First-principles data

β-Si3N4(0001) surface with 6.0 NH2/nm² and 6.0 NH/nm², reaction N-SiH3* + NH3 + NH3 → N-SiH2(NH2)* + H2 + NH3 (co-reactant's ligand exchange; following N-H* + SiH3(NiPr2) → N-SiH3* + HNiPr2; the grafted Si is bonded to one NH of the surface), 1.50 nm² supercell by RPBE//r²SCAN+rVV10 (remark: not checked against measurements) -> adsorption energy of both molecules together, before reaction, negative if bound -0.17 eV, reaction energy after desorption of the gaseous product, relative to the separated reactants -0.22 eV, reaction energy to the adsorbed product state, referenced to the separated reactants, before desorption -0.23 eV, energy cost of releasing both volatile products from the surface into the gas phase 0.01 eV
fluorinated rutile TiO2(110) (5.2 terminal F/nm², 5.2 bridging F/nm²), etch step *TiF + *O + HF(g) + HF(g) → *TiF-F + *O-H + HF(g) (HF splitting its H-F bond over TiF and O, with a second HF as the proton's relay), 1.15 nm² supercell by ωB97M-V//r²SCAN+rVV10 (remark: not checked against measurements; sensitive to the slab's thickness; the surface is metastable, as it has a lower form) -> total binding energy of the two co-adsorbed molecules before reaction (negative if bound) -0.64 eV, ΔEr from isolated reactants to desorbed products 0.74 eV, reaction energy to the adsorbed products, referenced to the separated reactants, excluding desorption 0.40 eV
chlorinated monoclinic HfO2(-111), with 2.3 terminal Cl and 6.9 bridging Cl per nm², etch step *HfCl2 + *O + HF(g) + HF(g) → *HfCl2-F + *O-H + HF(g) (HF splitting its H-F bond over HfCl2 and O, with a second HF as the proton's relay), at a site where one Hf atom starts bonded to O at 1.98, O at 2.03, O at 2.06, O at 2.17, O at 2.31, Cl at 2.42, Cl at 2.73 Å, 1.31 nm² cell by r²SCAN+rVV10 (remark: not checked against measurements; includes the strain of a crowded layer) -> total binding energy of the two co-adsorbed molecules before reaction (negative if bound) -0.78 eV, ΔEr from isolated reactants to desorbed products 0.57 eV, ΔE (separated reactants → separated products, best site) -1.27 eV, reaction energy to the adsorbed products, referenced to the separated reactants, excluding desorption -0.12 eV
(100) surface of Si0.5Ge0.5 in the 2×1 reconstruction with one H at each end of every dimer, etch step (*Si)2(*SiH)Ge(OH) + H2O(g) + H2O(g) → (*Si)(*SiH)Ge(OH)2 + *SiH + H2O(g) (H2O breaking the Ge-Si back bond, with a second H2O as the proton's relay), Ge center, neighbors before reaction O (1.81 Å), Si (2.40 Å), Si (2.41 Å) and Si (2.46 Å), scission of the 2.41 Å bond, 1.22 nm² cell by HSE06-D3(BJ)//r²SCAN+rVV10 with a ωB97M-V cluster correction (remark: not checked against measurements; one random arrangement of the alloy) -> total binding energy of the two coadsorbed reactants relative to the free molecules and surface (negative if bound) -0.92 eV, relative energy of the separated products (separated reactants = 0) 0.31 eV, E(adsorbed products) − E(separated reactants) -0.17 eV, energy required to desorb the volatile reaction product 0.48 eV
α-cristobalite SiO2(101) with 4.9 single silanols per nm², etch step (*O)Si(OH)3 + H2O(g) + H2O(g) → *OH + H2O(g) + Si(OH)4(g) (H2O breaking the last Si-O back bond, with a second H2O as the proton's relay; once the site has reacted with 2 H2O), 1.63 nm² cell by ωB97M-V//r²SCAN+rVV10 with a CCSD(T) cluster correction (remark: not checked against measurements) -> total binding energy of the two co-adsorbed molecules before reaction (negative if bound) -1.35 eV, ΔEr from isolated reactants to desorbed products 0.72 eV, reaction energy to the adsorbed products, referenced to the separated reactants, excluding desorption -1.05 eV, total desorption energy of both volatile products 1.76 eV
hydroxylated monoclinic ZrO2(-111), with 4.5 bridging OH per nm², etch step *Zr + *OH + HF(g) + HF(g) → *Zr-F + HF(g) + H2O(g) (HF turning OH into H2O, with a second HF as the proton's relay), 1.33 nm² cell by HSE06-D3(BJ)//r²SCAN+rVV10 (remark: not checked against measurements) -> total binding energy of the two co-adsorbed molecules before reaction (negative if bound) -1.72 eV, ΔEr from isolated reactants to desorbed products -0.53 eV, reaction energy to the adsorbed products, referenced to the separated reactants, excluding desorption -2.42 eV, total desorption energy of both volatile products 1.89 eV
(100) face of silicon in the 2×1 reconstruction, with each dimer passivated by one NH2 and one H and NH2 confined to one side of the row, etch step (*Si)2(*SiH)Si(NH2) + H2O(g) + H2O(g) → (*Si)2(*SiH)Si(OH) + H2O(g) + NH3(g) (H2O replacing NH2, with a second H2O as the proton's relay), cell area 1.18 nm² by rev-vdW-DF2//r²SCAN+rVV10 (remark: not checked against measurements) -> total binding energy of the two coadsorbed reactants relative to the free molecules and surface (negative if bound) -1.10 eV, relative energy of the separated products (separated reactants = 0) -0.41 eV, E(adsorbed products) − E(separated reactants) -1.02 eV, energy cost of releasing both volatile products from the surface into the gas phase 0.61 eV
amorphous InGaZnO4 surface with 6.9 OH nm⁻², etch step *In + *OH + HCl(g) + H2O(g) → *In-Cl + H2O(g) + H2O(g) (HCl turning OH into H2O, with H2O as the proton's relay, with its Cl going to In), 1.16 nm² supercell by ωB97M-V//r²SCAN+rVV10 (remark: not checked against measurements; one patch of a glass that a learned potential made; the surface is metastable, as it has a lower form) -> total binding energy of the two co-adsorbed molecules before reaction (negative if bound) -0.87 eV, ΔEr from isolated reactants to desorbed products -1.08 eV, reaction energy to the adsorbed products, referenced to the separated reactants, excluding desorption -2.02 eV, total desorption energy of both volatile products 0.94 eV